ScFe10Co5Be32 in F-43m was studied in DFT (r2SCAN), where its ρ equals 4.64 g/cm3, its energy relative to the most stable decomposition products equals 19 meV atom⁻¹, its cohesive energy E_c equals 4.30 eV/atom and its total DOS at the Fermi energy equals 0.34 per eV per atom.

ZnYbTlCl7 in P-1, triclinic was studied in DFT (r2SCAN), where its ρ equals 3.98 g/cm3, its energy relative to the most stable decomposition products equals 22 meV atom⁻¹ and its cohesive energy E_c equals 3.10 eV/atom.

CaSiP2 in I-42d, tetragonal was studied in DFT (r2SCAN), where its E_f equals -0.79 eV/atom.

Within DFT (r2SCAN), a GaIr2OsMn4(010) slab in Pmm2, orthorhombic is found to have an E_surf of 2.06 J/m2.

Within vdW-DF-cx, GaSe in C2/m, monoclinic is found to have a net spin moment of 0.00 Bohr magnetons per atom.

CoCu2Se3 in Pc, monoclinic was studied in r²SCAN+rVV10, where its net spin moment equals 0.00 Bohr magnetons per atom.

GeSb2Se5 in P21/m was studied in r²SCAN+rVV10, where its ρ equals 5.51 g/cm3, its energy relative to the most stable decomposition products equals 79 meV atom⁻¹, its cohesive energy E_c equals 3.11 eV/atom and its total DOS at the Fermi energy equals 0.08 per eV per atom.

AsF5 in P6_3/mmc, hexagonal was studied in hybrid DFT (HSE06), where its calculated energy gap equals 7.60 eV.

Co2OBr2 in Fddd, orthorhombic was studied in r²SCAN+rVV10, where its largest local moment equals 2.41 Bohr magnetons, its J_s equals 0.00 T and its ferromagnetic stabilization energy relative to the lowest competing magnetic order equals -88 meV per magnetic atom.

Within r²SCAN+rVV10, V4Pd in I4/m is found to have an E_f of -0.13 eV/atom.

Within r²SCAN+rVV10, Ge4Se3S in P-1 (remark: the crystal is unstable) is found to have a decomposition energy for Se(s) loss of 0.40 eV per Se atom.

Pd3NbTe3 in P2_1/m, monoclinic was studied in r²SCAN+rVV10, where its ρ equals 8.63 g/cm3, its energy relative to the most stable decomposition products equals 90 meV atom⁻¹, its cohesive energy E_c equals 4.32 eV/atom and its total DOS at the Fermi energy equals 0.39 per eV per atom.

Fe5SiB2 in I4/mcm, tetragonal was studied in DFT (r2SCAN), where its μ_0M (r2SCAN) equals 1.67 T.

NbO2 in P2_1/c, monoclinic was studied in DFT (r2SCAN), where its largest local moment equals 0.33 Bohr magnetons, its J_s equals 0.00 T, its modulus of the electron spin polarization P(E_F) equals 0.00 % and its ferromagnetic stabilization energy relative to the lowest competing magnetic order equals -26.1 meV per magnetic atom.

Within hybrid DFT (HSE06), InOsO4 in P21212 is found to have a HSE06-calculated average altermagnetic (AM) splitting of opposite-spin bands of 0.067 eV.

Within DFT (r2SCAN), CuPd7Mn13 in Imm2, orthorhombic is found to have a ρ of 8.24 g/cm3, an energy relative to the most stable decomposition products of 46 meV atom⁻¹, a cohesive energy E_c of 3.89 eV/atom and a total DOS at the Fermi energy of 0.57 per eV per atom.